Simulation summary

With ωB97X-D3(BJ), we obtain for the product complex of the gas-phase ligand exchange Ni(CH2CHCH2)Cp + SiH2I2 → NiCpI + SiH2ICH2CHCH2 (multiplicity = 1) an entropy with respect to the infinitely separated reactants (298 K, 1 bar) of -183.9 J/(mol K) and a net Hirshfeld charge on the first reactant moiety of 0.19 e.